Calculated properties

The Cl-O complex (off-center substitutional Cl at the Ru site, interstitial O) in ruthenium (Ru) in P6₃/mmc (separated by 4.22 Å, 1 host atom adjacent to both, 4 Ru around Cl, 4 Ru around O, 96-site supercell) was studied in r²SCAN, where its change in the relaxation volume on pairing equals -2.3 Å³, its largest displacement of a host atom equals 0.65 Å, its Bader charge of Cl equals -0.52 e, its shortest Cl-Ru distance equals 2.32 Å, its displacement of Cl off the lattice site equals 0.51 Å and its Bader charge of O equals -0.95 e. Within r²SCAN on HSE06 geometries, V$_{N}$-Mn$_{Ga}$ in gallium nitride (GaN) (charge -1, spin 2, about C1 symmetry, nucleus: N with 4 Ga at 1.92 to 1.97 Å, 3.59 Å from the atom with the most spin, mean of 2 alike) (remark: may be spin-contaminated) is found to have a quadrupole coupling eQVzz/h of ¹⁴N of -0.21 MHz and a net spin on the atom (in its Voronoi cell) of -0.035 electrons. H-terminated 4H-SiC(000$\bar{1}$) (one H per top C) with 6.1 H per nm² replaced by F (A = 0.98 nm² per surface cell) was studied in HSE06//r²SCAN+rVV10 (remark: a rebuilt layer, which a real surface needn't reach; on the hexagonally stacked one of this polytype's two terraces; r2SCAN+rVV10 missed its lab check on level shifts), where its highest occupied level of the slab's upper half (relative to vacuum) equals -6.30 eV and its lowest unoccupied level of the slab's upper half (relative to vacuum) equals -3.41 eV. One H2O molecule in amorphous Na2Si2O5 (at one cell's bottleneck, in a ring of 4 Na, 2 Si and 6 O atoms, centred 1.94 Å from the nearest atom of the undisturbed glass, closest contact H to O 1.48 Å) was studied in PBE0-D3(BJ) on r²SCAN+rVV10 geometries (remark: not checked against measurements; a learned potential made the glass; bonds of the glass change; for the intact gas, which may also react with the glass; one of the path's saddles is unconfirmed, so the barrier may be too low; a lower path may be missing), where its barrier to permeation (highest point of the easiest path through the glass, relative to the free gas) equals 0.26 eV and its barrier to diffusion (highest point of the easiest path through the glass, relative to the lowest site) equals 1.34 eV. Within DD-PBE0 on HSE06 geometries, Sc$_{C}$ in cubic diamond (carbon) (charge 0, spin 1/2, about Cs symmetry, nucleus: C with 4 C at 1.49 to 1.58 Å and 1 Sc at 2.45 Å, 1.49 Å from the atom with the most spin, mean of 4 alike) is found to have an isotropic ¹³C hyperfine coupling a of -11.6 MHz, an axial ¹³C hyperfine coupling b (A∥ = a + 2b) of 1.42 MHz and a net spin on the atom (in its Voronoi cell) of 0.003 electrons. Within r²SCAN, a free-standing 1.19 nm thick (110) film of ScAl in Pm-3m (5 atomic layers, 300 K, current along [1-10]) (remark: not checked against measurements) is found to have a ballistic conductance per width of 5.58 G₀/nm, a ballistic conductance per cross-sectional area of 0.362 ×10¹⁵ S/m², a ratio to the bulk's ballistic conductance per area of 0.937 and a ratio to the bulk's conductivity (at the same constant relaxation time) of 0.701. Within GGA-PBEsol, Pt$_{i}$ migration in anatase titanium dioxide (path: the lowest for long-range travel, charge +2) (remark: not checked against measurements) is found to have a migration barrier of 1.55 eV, a migration volume (positive if pressure raises the barrier) of 4.6 Å³, a slope of the migration barrier with tensile biaxial strain in the (001) plane of 3 meV/%, a slope of the migration barrier with tensile strain under uniaxial stress along [100] (minimum over orientations) of -57 meV/% and a slope of the migration barrier with tensile strain under uniaxial stress along [100] (maximum over orientations) of 59 meV/%. AlAs:Te (F-43m, N_Te = 3.4×10²⁰ cm⁻³, 1.56% of As sites) (periodic neutral impurities, r2SCAN lattice of the undoped host, spin-orbit coupling neglected) was studied in LAK on r²SCAN geometries (remark: not checked against measurements), where its Fermi level above the conduction band edge (undoped host with as many electrons in jellium) equals 0.198 eV. Within r²SCAN, an In atom (with a share of the trapped electrons; neighbours O at 2.08, 2.09 and 2.12 Å; nearest metal In at 2.77 Å; 3.54 Å from the defect) at interstitial H (charge -1; as a hydroxyl; nearest metals Zn at 2.5 Å, Zn at 2.5 Å, In at 2.7 Å, Zn at 2.7 Å and Zn at 2.8 Å) in amorphous oxide with a metal composition of In:Ga:Zn = 1:1:4 (remark: a learned potential made the glass; metals trap two of the electrons, and in HSE06 such forms are almost never as stable as charge +1; includes a lasting rearrangement of the glass) is found to have a gain of s electrons in the atom's sphere (relative to the same atom without the defect) of 0.11. Within r²SCAN+rVV10, Ir$_{Al}$ in aluminum antimonide (AlSb) (remark: this charge state isn't settled) is found to have a distance from the Ir atom to its nearest neighbour, Sb (charge -2) of 2.55 Å and a displacement of the Ir atom from the lattice site (charge -2) of 0.22 Å. The reaction W-O + H2S → W-SH + H-O of one molecule with one W-O bond in WO$_3$ (amorphous) (lowest-lying among such bonds considered) was studied in r²SCAN on r²SCAN+rVV10 geometries (remark: barely checked against measurements; a learned potential made the glass; its cells are open ones, with large voids; probably about 0.2 eV too low, to judge by coupled cluster on molecules; the search is unsure in glasses with a metal; the attacked bond doesn't fully break), where its transition-state energy (relative to the free gas and the empty glass) equals -0.03 eV. V_O near the interfaces of a ZrO$_2$/SiO$_2$ bilayer on Si(001) (interface 3, second contact of SiO$_2$ with ZrO$_2$, 0.8 Å into a-SiO$_2$, Si/Zr coordination 1/2) was studied in HSE (remark: one site in one model; a nearby site is lower; a lower state of another sort isn't counted; this method missed its lab check), where its effective correlation energy U (charge 0) equals 1.02 eV.